Simulation summary

Measurements on Sn (α) find a band gap of 0.0 eV (300 K, direct).
Q: What does r2SCAN+rVV10 give for Sn (space group P6/mmm) (no spin)?
A: The calculated Eg is 0.0 eV.

Q: What does HSE06 give for cesium potassium lithium iodide (Cs2KLi2I5) (space group Pnma)?
A: The calculated Eg is 4.7 eV.

Q: What does r2SCAN+rVV10 give for Ag2CuO4Se (space group P2_1/m)?
A: The calculated Eg is 0.9 eV.

Q: What does r2SCAN give for La2ZnO4 (space group P4/nmm)?
A: The calculated Eg is 1.9 eV.

Task: estimate the r2SCAN+rVV10 result for Co2Al2S5 (space group Pc).
Answer: calculated Eg 0.7 eV

Q: What does r2SCAN+U give for MoSnInCdO6 (space group R3)?
A: The calculated Eg is 1.1 eV.

Q: What does r2SCAN+rVV10 give for bismuth zirconium tin sulfide (Bi2ZrSnS6) (space group P2_1/m)?
A: The calculated Eg is 1.2 eV.

Q: What does an optimally tuned hybrid with spin-orbit coupling give for technetium arsenide (TcAs4) (space group Cc)?
A: The calculated Eg is 0.4 eV.

Q: What does HSE06 give for MnS (space group P4/nmm)?
A: The calculated Eg is 3.0 eV.

Task: estimate the HSE06 result for Ba3P2F4 (space group P2/c).
Answer: calculated Eg 1.2 eV

Q: What does r2SCAN+rVV10 give for lanthanum bismuth ruthenium oxide (LaBiRuO5) (space group Pbcn)?
A: The calculated Eg is 0.0 eV.

Q: What does HSE06 give for RuNaO2F2 (space group P-42_1c)?
A: The calculated Eg is 1.5 eV.